Computed values

Task: estimate the HSE06 result for O interstitial near the amorphous HfO2/amorphous In2O3 interface (3.0 Å into the amorphous HfO2 from interface 2, bonded to 3 Hf + 1 O at charge 0, bonded to 3 Hf at charge -2) (remark: one site in one model; a metastable level; this method missed its lab check; includes rebonding).
Answer: unrelaxed trap level (-1 → -2, initial-state geometry) above the valence band top of amorphous In2O3 3.15 eV, relaxation energy after the vertical transition from charge -1 to -2 1.78 eV and mass-weighted displacement ΔQ between charge states -1 and -2 11.9 amu^½ Å